{"compound": "anatase-type ZrO2", "space_group": "No. 141", "system": "+3% isotropic strain within the (001) plane", "method": "PBE", "energy difference ΔE with respect to the unstrained lattice [meV atom⁻¹]": 19.51, "average of the two in-plane principal stresses (tension taken as positive) [GPa]": 7.206}
{"compound": "TiVO3", "space_group": "R-3", "system": "+1% biaxial strain in the (11-20) plane", "method": "PBE", "calculated electronic band gap [eV]": 0.2}
{"compound": "simple cubic Sn", "method": "r2SCAN+D3(BJ)", "remark": "doubtful", "DOS within ~0.2 eV of EF [states/eV per atom]": 0.539}
{"compound": "InGa7Se4S4", "space_group": "No. 8", "system": "-1% axial strain in the [010] direction", "method": "HSE06@PBE", "calculated minimum direct band gap [eV]": 1.927}